Computed values

formula & space group & system & functional & remark & result \\
\hline
SrMgLaIn & P4mm & (110) surface, 13.9 Å film & r2SCAN & - & surface energy 0.7 J m-2 \\
MgNi$_6$Ge$_6$ & P6/mmm & (10-11) surface plane, 7.6 Å film & HSE06 & - & theoretical E$_{gap}$ 0.0 eV \\
Sc4P2SeS & C2/c & - & HSEsol & doubtful: it includes the strain energy of another functional's geometry & mixing energy relative to Sc$_2$PSe and Sc$_2$PS in the Pmmn structure 2.900 meV atom⁻¹ \\
CdSn$_3$Se$_4$ & P4/mmm & (110) surface plane, 11.8 Å film & r2SCAN & - & surface energy 0.1 J m-2 \\
LaAuZn2Ge & I4mm & (100) surface, 8.5 Å film & r2SCAN+SOC & - & theoretical E$_{gap}$ 0.0 eV \\
LaIr2Ga2 & P4/nmm & (100) surface, 8.5 Å film & r2SCAN+rVV10 & - & E$_{vac}$ − E$_F$ 4.0 eV \\
GeSi$_{11}$ & R3 & nitrogen incorporated on the germanium sublattice (N$_{\mathrm{Ge}}$), 1 in 4 & HSE06 & doubtful & total spin moment per cell 0.260 μB; max. atomic spin moment m$_s$ 0.014 μB \\
Hg4Zn2Se3Te3 & Pm & Cd substituting for Hg (site 4 of 4), 1 in 8 & r2SCAN & - & lattice parameter along the a axis 7.609 Å; cell length b 4.377 Å; unit-cell edge length c 10.80 Å; mean dopant–neighbour distance over the 4 closest atoms 2.776 Å; per-atom volume change ΔV/V$_0$ -0.053 % \\
HgZn$_3$S$_3$Te & R3m & neutral vacant zinc site (Va$_{\mathrm{Zn}}$) (site 2 of 3), 32-atom cell & r2SCAN & - & mean radial shift ⟨Δr⟩ of the defect's first neighbours (negative if inward) -0.042 Å; maximum change in position of a host atom 0.190 Å \\
MgZn2Se3 & P3m1 & - & r2SCAN & - & theoretical E$_{gap}$ 2.1 eV \\
ordered Zr$_{0.5}$Ti$_{0.5}$O$_2$ & P2$_1$ & (001) surface plane, 5.1 Å film & r2SCAN & - & avg. NN distance r$_{NN}$ 1.886 Å; extent of the slab's atomic coordinates along the surface normal 4.343 Å; minimum nearest-neighbour distance 1.860 Å \\
Sr$_3$BeN$_2$O & P4/mmm & neutral vacant beryllium site (Va$_{\mathrm{Be}}$), 28-atom cell & HSE06 & doubtful & theoretical widest band gap in the vicinity of the Fermi level 1.133 eV \\
SmOBr & P4/nmm & - & HSE03 & - & magnetic moment per atom 1.7 μB/atom \\
Hf3Te2 & I4/mmm & - & rVV10 & - & DOS within ~0.4 eV of E$_F$ 0.638 states/eV per atom \\
EuHg & Pm-3m & (110) surface, 10.7 Å film & PBEsol & - & E$_{vac}$ − E$_F$ 3.0 eV \\
Ni$_3$AuInBi & P3m1 & - & AM05 & doubtful: it includes the strain energy of another functional's geometry & E$_{form}$ 0.1 eV atom⁻¹ \\